DFT results

r2SCAN run on Mn6SnBi in P-6m2, no. 187 (remark: doubtful: it includes the strain energy of another functional's geometry) finished: formation energy = 0.32 eV per atom
r2SCAN run on LaSn2NbO6 in P4/mmm finished: formation energy = -1.92 eV per atom